Task: estimate the PET-OMAD-S (machine-learned potential) result for AlB2P3 (space group P3m1) (at a pressure of 8 GPa) (remark: without LO-TO splitting).
Answer: maximum zone-center phonon frequency (no LO-TO splitting) 780 cm⁻¹